porous OSG (SiCOH) network of composition Si27C18O45H54 with three Si atoms for every two methyl groups, one triplet O2 molecule, one amorphous cell, at the diffusion path's bottleneck, nearest atom 3 Å from its center in the gas-free matrix, minimum penetrant–matrix distance O–H 2.84 Å | r²SCAN on r²SCAN+rVV10 geometries (remark: not checked against measurements; the glass is a bond-switching model; the search can miss sites where the gas takes an electron or reacts; a lower path may be missing; the top is approximate, as no saddle converged) | energy barrier for permeation from the gas phase to the highest saddle point on the most favourable path through the glass: -0.04 eV | diffusion barrier (highest point on the lowest-barrier path through the glass, relative to the lowest-energy site): 0.01 eV
amorphous Si40C44H60 (SiC:H, [H] = 42 at.%), one CO2 molecule, in the ring of 9 Si and 9 C atoms forming one cell's bottleneck, centred 1.19 Å from the nearest atom of the undisturbed network, closest approach 1.90 Å (C to H) | rev-vdW-DF2 on r²SCAN+rVV10 geometries (remark: not checked against measurements; the glass is a bond-switching model; for the intact gas, which may also react with the glass) | energy barrier for permeation from the gas phase to the highest saddle point on the most favourable path through the glass: 2.28 eV | diffusion barrier (highest point on the lowest-barrier path through the glass, relative to the lowest-energy site): 2.01 eV
amorphous organosilicate dielectric (SiCOH) with a CH2 bridge fraction of 0.25 (model composition Si32C16O48H32), one NO molecule, site: one cell's bottleneck, ring: 8 Si, 2 C, 6 O, center to nearest atom of undisturbed glass: 1.35 Å, shortest contact: O–H 2.33 Å | rev-vdW-DF2 on r²SCAN+rVV10 geometries (remark: not checked against measurements; the glass is a bond-switching model; the search can miss sites where the gas takes an electron or reacts) | energy barrier for permeation from the gas phase to the highest saddle point on the most favourable path through the glass: 0.47 eV
PSG with a cation fraction P/(P + Si) of 1/9 (model Si32P4O74), one He atom, diffusion bottleneck of a single cell, in an Si12P1O13 ring, centered 2.22 Å from the closest atom of the guest-free glass, closest contact d(He–O) = 2.33 Å | PBE0-D3(BJ) on r²SCAN+rVV10 geometries (remark: not checked against measurements; the glass is a bond-switching model) | energy barrier for permeation from the gas phase to the highest saddle point on the most favourable path through the glass: 0.18 eV | diffusion barrier (highest point on the lowest-barrier path through the glass, relative to the lowest-energy site): 0.23 eV
amorphous SiO2 of ordinary density, built by bond switching, one CO2 molecule, at one cell's bottleneck, in a ring of 8 Si and 8 O atoms, centred 2.11 Å from the nearest atom of the undisturbed glass, closest contact C to O 2.44 Å | rev-vdW-DF2 on r²SCAN+rVV10 geometries (remark: not checked against measurements; the glass is a bond-switching model) | energy barrier for permeation from the gas phase to the highest saddle point on the most favourable path through the glass: 0.90 eV | diffusion barrier (highest point on the lowest-barrier path through the glass, relative to the lowest-energy site): 1.27 eV
hydrogenated amorphous carbon (a-C:H) with 36% H (modelled as C96H54), one HF molecule, at one cell's bottleneck, in a ring of 17 C atoms, centred 1.6 Å from the nearest atom of the undisturbed glass, closest contact F to H 1.91 Å | PBE0-D3(BJ) on r²SCAN+rVV10 geometries (remark: not checked against measurements; the glass is a bond-switching model) | energy barrier for permeation from the gas phase to the highest saddle point on the most favourable path through the glass: 0.75 eV | diffusion barrier (highest point on the lowest-barrier path through the glass, relative to the lowest-energy site): 1.22 eV
amorphous SiO2 with one OH group to six Si (modelled as Si36O75H6), one HF molecule | PBE0-D3(BJ) on r²SCAN+rVV10 geometries (remark: not checked against measurements; the glass is a bond-switching model; in some cells a lower path may be missing) | activation energy for permeation, from the gas phase to the top of the easiest path through the glass (median of 5 cells): 0.09 eV | median percolation barrier for diffusion through 5 glass cells, each measured from its deepest site: 0.64 eV
amorphous SiBCN containing 8 atomic percent hydrogen (modeled as Si28B24N54C8H10), one triplet O2 molecule, at the bottleneck of one simulation cell, in a ring of 5 Si, 4 B, 1 C and 8 N atoms, centered 1.67 Å from the nearest atom of the unperturbed glass, shortest contact O–H 1.85 Å | rev-vdW-DF2 on r²SCAN+rVV10 geometries (remark: not checked against measurements; the glass is a bond-switching model; the search can miss sites where the gas takes an electron or reacts; for the intact gas, which may also react with the glass; another electronic state may be lower) | energy barrier for permeation from the gas phase to the highest saddle point on the most favourable path through the glass: 0.37 eV | diffusion barrier (highest point on the lowest-barrier path through the glass, relative to the lowest-energy site): 0.71 eV
a-Si:H with C_H = 10 at.% (simulation cell: H12Si108), one NH3 molecule, one cell's permeation bottleneck, inside a ring of 17 Si, center 0.81 Å from the nearest original glass atom position, tightest contact 1.64 Å from H to H | rev-vdW-DF2 on r²SCAN+rVV10 geometries (remark: not checked against measurements; a learned potential made the glass; for the intact gas, which may also react with the glass) | energy barrier for permeation from the gas phase to the highest saddle point on the most favourable path through the glass: 1.05 eV | diffusion barrier (highest point on the lowest-barrier path through the glass, relative to the lowest-energy site): 1.96 eV
amorphous-phase Al2O3, one Kr atom, at the migration bottleneck of one model cell, inside a ring containing 6 Al and 6 O, centre 1.17 Å from the nearest atom of the guest-free glass, minimum guest–host distance 2.39 Å (Kr–Al) | r²SCAN on r²SCAN+rVV10 geometries (remark: not checked against measurements; a learned potential made the glass; bonds of the glass change; a lower path may be missing) | energy barrier for permeation from the gas phase to the highest saddle point on the most favourable path through the glass: 7.65 eV | diffusion barrier (highest point on the lowest-barrier path through the glass, relative to the lowest-energy site): 6.07 eV
trigonally bonded (sp²) a-BN, one NH3 molecule | r²SCAN on r²SCAN+rVV10 geometries (remark: not checked against measurements; the glass is a bond-switching model; for the intact gas, which may also react with the glass; in some cells a lower path may be missing, or the barrier is only a lower bound for its path, or one of the path's saddles is unconfirmed, so the barrier may be too low) | activation energy for permeation, from the gas phase to the top of the easiest path through the glass (median of 5 cells): 2.69 eV
Si36N22C28H54 model of a-SiCN:H at 39 at% H, one HF molecule | r²SCAN on r²SCAN+rVV10 geometries (remark: not checked against measurements; the glass is a bond-switching model; for the intact gas, which may also react with the glass; in some cells a lower path may be missing, or the barrier is only a lower bound for its path, or the top is approximate, as no saddle converged, or what the saddle joins is unconfirmed) | activation energy for permeation, from the gas phase to the top of the easiest path through the glass (median of 5 cells): -0.04 eV | median percolation barrier for diffusion through 5 glass cells, each measured from its deepest site: 0.62 eV
Si46N32C26H28 model of a-SiCN:H at 21 at% H, one CO2 molecule | r²SCAN on r²SCAN+rVV10 geometries (remark: not checked against measurements; the glass is a bond-switching model; for the intact gas, which may also react with the glass; may be too low, as a cell with no path isn't counted; in some cells the gas reacts beyond the saddle) | activation energy for permeation, from the gas phase to the top of the easiest path through the glass (median of 2 cells): 1.62 eV | median percolation barrier for diffusion through 2 glass cells, each measured from its deepest site: 1.24 eV
H-free amorphous silicon oxycarbide with 9 at.% C (Si42C10O64 model), one HF molecule, diffusion bottleneck of a single cell, in an Si9O9 ring, centered 2.42 Å from the closest atom of the guest-free glass, closest contact d(H–O) = 1.57 Å | r²SCAN+rVV10 (remark: not checked against measurements; the glass is a bond-switching model; for the intact gas, which may also react with the glass) | energy barrier for permeation from the gas phase to the highest saddle point on the most favourable path through the glass: -0.22 eV | diffusion barrier (highest point on the lowest-barrier path through the glass, relative to the lowest-energy site): 0.38 eV | change in the permeation barrier due to zero-point motion: 0.07 eV
amorphous SiOCN with 11% H (modelled as Si40O40N18C10H14), one CO2 molecule, at one cell's bottleneck, in a ring of 8 Si, 1 C, 1 N and 6 O atoms, centred 1.93 Å from the nearest atom of the undisturbed glass, closest contact O to O 2.40 Å | r²SCAN+rVV10 (remark: not checked against measurements; the glass is a bond-switching model; for the intact gas, which may also react with the glass) | energy barrier for permeation from the gas phase to the highest saddle point on the most favourable path through the glass: 1.68 eV | diffusion barrier (highest point on the lowest-barrier path through the glass, relative to the lowest-energy site): 2.21 eV | change in the permeation barrier due to zero-point motion: 0.05 eV
amorphous-phase Nb2O5, one H2 molecule, diffusion bottleneck of a single cell, in an Nb5O5 ring, centered 2.12 Å from the closest atom of the guest-free glass, closest contact d(H–O) = 2.22 Å | rev-vdW-DF2 on r²SCAN+rVV10 geometries (remark: not checked against measurements; a learned potential made the glass) | energy barrier for permeation from the gas phase to the highest saddle point on the most favourable path through the glass: 0.57 eV | diffusion barrier (highest point on the lowest-barrier path through the glass, relative to the lowest-energy site): 0.68 eV
borophosphosilicate glass with three B and two P to 14 Si (modelled as Si28B6P4O75), one N2 molecule, at one cell's bottleneck, in a ring of 5 Si, 1 B, 1 P and 7 O atoms, centred 2.26 Å from the nearest atom of the undisturbed glass, closest contact N to B 2.54 Å | rev-vdW-DF2 on r²SCAN+rVV10 geometries (remark: not checked against measurements; the glass is a bond-switching model) | energy barrier for permeation from the gas phase to the highest saddle point on the most favourable path through the glass: 0.80 eV | diffusion barrier (highest point on the lowest-barrier path through the glass, relative to the lowest-energy site): 0.99 eV
a-SiN:H with 20 at.% H (Si44N62H26 model), one HF molecule, diffusion bottleneck of a single cell, in an Si8N8 ring, centered 1.42 Å from the closest atom of the guest-free glass, closest contact d(H–N) = 1.31 Å | rev-vdW-DF2 on r²SCAN+rVV10 geometries (remark: not checked against measurements; the glass is a bond-switching model; for the intact gas, which may also react with the glass; one of the path's saddles is unconfirmed, so the barrier may be too low) | energy barrier for permeation from the gas phase to the highest saddle point on the most favourable path through the glass: 0.33 eV | diffusion barrier (highest point on the lowest-barrier path through the glass, relative to the lowest-energy site): 1.04 eV
amorphous-phase ZrO2, one Ar atom, diffusion bottleneck of a single cell, in an Zr5O5 ring, centered 0.95 Å from the closest atom of the guest-free glass, closest contact d(Ar–O) = 2.41 Å | r²SCAN+rVV10 (remark: not checked against measurements; a learned potential made the glass; bonds of the glass change; a lower path may be missing) | energy barrier for permeation from the gas phase to the highest saddle point on the most favourable path through the glass: 5.13 eV | diffusion barrier (highest point on the lowest-barrier path through the glass, relative to the lowest-energy site): 4.01 eV | change in the permeation barrier due to zero-point motion: 0.03 eV
amorphous Si4O5N2, one He atom, at one cell's bottleneck, in a ring of 7 Si, 1 N and 6 O atoms, centred 1.94 Å from the nearest atom of the undisturbed glass, closest contact He to O 2.20 Å | PBE0-D3(BJ) on r²SCAN+rVV10 geometries (remark: not checked against measurements; a learned potential made the glass) | energy barrier for permeation from the gas phase to the highest saddle point on the most favourable path through the glass: 0.57 eV | diffusion barrier (highest point on the lowest-barrier path through the glass, relative to the lowest-energy site): 0.61 eV
amorphous AlN, one H2 molecule, at one cell's bottleneck, in a ring of 4 Al and 4 N atoms, centred 1.72 Å from the nearest atom of the undisturbed glass, closest contact H to N 1.65 Å | r²SCAN+rVV10 (remark: not checked against measurements; a learned potential made the glass; for the intact gas, which may also react with the glass) | energy barrier for permeation from the gas phase to the highest saddle point on the most favourable path through the glass: 2.91 eV | diffusion barrier (highest point on the lowest-barrier path through the glass, relative to the lowest-energy site): 2.26 eV | change in the permeation barrier due to zero-point motion: 0.20 eV
amorphous-phase GeS2, one H2 molecule, one amorphous cell, at the diffusion path's bottleneck, nearest atom 2.71 Å from its center in the gas-free matrix, minimum penetrant–matrix distance H–S 2.71 Å | rev-vdW-DF2 on r²SCAN+rVV10 geometries (remark: not checked against measurements; a learned potential made the glass) | energy barrier for permeation from the gas phase to the highest saddle point on the most favourable path through the glass: 0.14 eV | diffusion barrier (highest point on the lowest-barrier path through the glass, relative to the lowest-energy site): 0.27 eV